DFT-r2SCAN run on Ta2NbAsP2 (010) (Amm2), 19.9 Å film finished: surface energy σ = 2.7 J/m²
DFT-PBEsol run on La2PdIn2 (010) (C2/m), 4.0 Å film finished: surface energy σ = 1.0 J/m²
r²SCAN+SOC run on Hf3AuCu2Zn3 (P-62m), (10-10) surface, 6.0 Å film (remark: doubtful: it includes the strain energy of another functional's geometry) finished: surface energy σ = 2.4 J/m²
MS0 run on K2Ag2GeSe4 (001) (Fddd), 10.7 Å film (remark: doubtful: it includes the strain energy of another functional's geometry) finished: surface energy σ = 0.2 J/m²
DFT-r2SCAN run on La3Au2Ag3 (10-10) (P-62m), 12.9 Å film finished: surface energy σ = 1.1 J/m²
DFT-PBEsol run on Ta2NbRu (110) (Fm-3m), 11.3 Å film finished: surface energy σ = 2.8 J/m²
PET-OMAD-S (machine-learned potential) run on orthorhombic Ti3Sn (110), 15.0 Å film finished: surface energy σ = 1.6 J/m²
vdW-DF2 run on SrCuBiS3 (010) (P21/m), 3.9 Å film (remark: doubtful: it includes the strain energy of another functional's geometry) finished: surface energy σ = 0.5 J/m²